With LAK on r2SCAN+rVV10 geometries, we obtain for titanium-doped 2H-MoS2 (P63/mmc) at a doping concentration of 2.3×10²¹ cm⁻³ (12.5% of Mo sites) (layered bulk, periodic dopants (q = 0), undoped r2SCAN+rVV10 cell, w/o SOC) (remark: not checked against measurements) an impurity potential seen by holes 0.90 eV from EV at a crystal momentum transfer of 1.14 Å⁻¹ (rms matrix element × V_cell) of 87 eV Å³. Calculations on the F-43m phase of SiGe with Cd-for-Ge substitution at 6.25% of the Ge positions (doping level 1.5×10²¹ cm⁻³) (chemically ordered alloy, periodic neutral impurities, r2SCAN lattice of the undoped host, spin-orbit coupling neglected) with LAK on r2SCAN geometries (remark: not checked against measurements) yield an impurity potential seen by holes 0.36 eV from EV at a crystal momentum transfer of 0.80 Å⁻¹ (rms matrix element × V_cell) of 230 eV Å³. Calculations on AlSb (F-43m) with Be on 1.56% of the Al sites (2.7×10²⁰ cm⁻³) (periodic array of neutral dopants, at the undoped r2SCAN+rVV10 lattice, no spin-orbit coupling) with TASK on r2SCAN geometries (remark: not checked against measurements) yield an impurity potential seen by holes 0.16 eV from EV at a crystal momentum transfer of 0.44 Å⁻¹ (rms matrix element × V_cell) of 38 eV Å³.